r2SCAN predicts that rhombohedral ScVN2 (R-3m) has a site magnetic moment (max.) of 1.18 Bohr magnetons, a Js of 0.00 T, a modulus of the electron spin polarization P(EF) of 0.00 % and an energy by which FM order is favored over the best competing order of -111 meV per magnetic atom. r2SCAN predicts that orthorhombic Co4Rh5Pt (Amm2) has a site magnetic moment (max.) of 2.24 Bohr magnetons, a Js of 1.13 T, a modulus of the electron spin polarization P(EF) of 35 % and an energy by which FM order is favored over the best competing order of 64 meV per magnetic atom. r2SCAN gives MnCoGa6 (Cmmm) a site magnetic moment (max.) of 1.72 Bohr magnetons, a Js of 0.00 T, a modulus of the electron spin polarization P(EF) of 0.00 % and an energy by which FM order is favored over the best competing order of -45 meV per magnetic atom. r2SCAN predicts that tetragonal VPd5 (I4_1/amd) has a site magnetic moment (max.) of 1.56 Bohr magnetons, a Js of 0.00 T, a modulus of the electron spin polarization P(EF) of 0.00 % and an energy by which FM order is favored over the best competing order of -19 meV per magnetic atom.